compound & system & method & remark & energy of zero-point vibrations [eV] \\
\hline
gaseous Ti(OiPr)⁺ & triplet, cation of: isopropoxotitanium & ωB97X-D3(BJ) & - & 2.682 \\
gaseous BHF2⁺ & doublet, much stretched, cation of: difluoroborane & ωB97X-D3(BJ) & DFT may falsely share the charge between the ion's pieces & 0.333 \\
gaseous HfCl2(OEt)⁻ & singlet, anion of: dichloro(ethoxo)hafnium & ωB97X-D3(BJ) & - & 1.946 \\
gaseous SnCl(OH)⁻ & doublet, anion of: chloro(hydroxo)tin & ωB97X-D3(BJ) & - & 0.357 \\
gaseous TiCl3(OEt)⁺ & doublet, cation of: trichloro(ethoxo)titanium & ωB97X-D3(BJ) & the ion is at best metastable & 1.931 \\
gaseous MoO2Cl(OiPr) & name: chloro(isopropoxo)dioxomolybdenum & ωB97X-D3(BJ) & - & 2.926 \\
gaseous Co(CO)3(NO) & name: tricarbonyl(nitrosyl)cobalt & ωB97X-D3(BJ) & - & 0.869 \\
gaseous InMe2(NCO) & name: (isocyanato)dimethylindium & ωB97X-D3(BJ) & - & 2.302 \\